{"formula": "bare m-ZrO2(001) surface", "case": "C atom (in C5H7O2; bonded to O and 2 C; one of 2 alike) of reacted acetylacetone (enol) (split into C5H7O2 (on Zr) and H (on O)), coverage 0.93 × 10¹⁴ cm⁻²", "xc": "r²SCAN ΔSCF on r²SCAN+rVV10 geometries", "remark": "not checked against measurements; the surface is metastable, as it has a lower form; other products may be lower; less sure, as electrons probably drifted into a level that the hole pulls down", "core-level C 1s binding-energy shift (relative to C bonded to O and 2 C in gaseous Hacac, C-O 1.25 Å, C-C 1.43 to 1.50 Å) [eV]": 0.07, "final-state (screening) part of the C 1s shift (relative to C bonded to O and 2 C in gaseous Hacac, C-O 1.25 Å, C-C 1.43 to 1.50 Å) [eV]": -1.49}
{"formula": "ZnMgO2", "sg": "Pmc21, #26", "case": "Er_Mg defect, ordered alloy, chemical potentials referenced to the elemental phases", "xc": "rev-vdW-DF2 with HSE06 band edges", "remark": "the guest's 4f shell is frozen; not checked against measurements", "formation energy with Fermi level in mid gap [eV]": -1.97, "most stable charge with Fermi level in mid gap [e]": 1}
{"formula": "zinc-blende BN", "case": "Ba_B defect", "xc": "DFT-r2SCAN", "remark": "this charge state isn't settled", "distance from the Ba atom to its nearest neighbour, N (charge -1) [Å]": 2.07, "displacement of the Ba atom from the lattice site (charge -1) [Å]": 0.02}
{"formula": "C(111):H diamond", "case": "reaction SiH3(g) + H* → SiH4(g) (abstraction by a radical) at a surface C atom, 0.88 nm² slab cell", "xc": "transition-state theory on RPBE//r²SCAN+rVV10", "remark": "r2SCAN+rVV10 missed its lab check on barriers", "log10 of the rate of crossing the barrier in s⁻¹ (from the gas at 1 Torr, per free site, 700 °C)": 0.8, "log10 of the rate of crossing the barrier in s⁻¹ (from the gas at 1 Torr, per free site, 900 °C)": 1.5, "log10 of the rate of crossing the barrier in s⁻¹ (from the gas at 1 Torr, per free site, 1100 °C)": 2.0}